{"compound": "orthorhombic Gd-Cu-In compound GdCu5In", "space_group": "Pnma", "method": "DFT-r2SCAN", "shear modulus [GPa]": 39, "Young's modulus [GPa]": 106}
{"compound": "monoclinic Tl2HgCl8 (thallium mercury chloride)", "space_group": "C2/m", "method": "r²SCAN+rVV10", "shear modulus [GPa]": 6, "Young's modulus [GPa]": 16}
{"compound": "trigonal Ti-Rh-Sn compound TiRh2Sn2", "space_group": "P-3m1", "method": "DFT-r2SCAN", "shear modulus [GPa]": 63, "Young's modulus [GPa]": 166}
{"compound": "orthorhombic Nb36CrSi23 (niobium chromium silicide)", "space_group": "Pmm2", "method": "DFT-r2SCAN", "shear modulus [GPa]": 120, "Young's modulus [GPa]": 299}
{"compound": "cubic Sc-Ni-Sn compound ScNi4Sn", "space_group": "F-43m", "method": "DFT-r2SCAN", "shear modulus [GPa]": 66, "Young's modulus [GPa]": 174}
{"compound": "Zr5C4", "space_group": "I4/m", "method": "DFT-PBEsol", "shear modulus [GPa]": 140, "Young's modulus [GPa]": 338}
{"compound": "orthorhombic Nb7B4C4", "space_group": "Immm", "method": "DFT-r2SCAN", "shear modulus [GPa]": 199, "Young's modulus [GPa]": 487}
{"compound": "monoclinic SnIrSe (tin iridium selenide)", "space_group": "P2_1/c", "method": "DFT-r2SCAN", "shear modulus [GPa]": 80, "Young's modulus [GPa]": 199}
{"compound": "triclinic Fe7Ti5O18 (iron titanium oxide)", "space_group": "P1", "method": "DFT-r2SCAN", "shear modulus [GPa]": 75, "Young's modulus [GPa]": 200}
{"compound": "orthorhombic Y-Al compound YAl", "space_group": "Cmcm", "method": "r²SCAN+rVV10", "shear modulus [GPa]": 39, "Young's modulus [GPa]": 97}
{"compound": "ε1-Cu3Ge", "space_group": "Pmmn", "method": "DFT-PBEsol", "shear modulus [GPa]": 52, "Young's modulus [GPa]": 140}
{"compound": "Ta5Nb2W5", "space_group": "C2/m", "method": "DFT-r2SCAN", "shear modulus [GPa]": 68, "Young's modulus [GPa]": 186}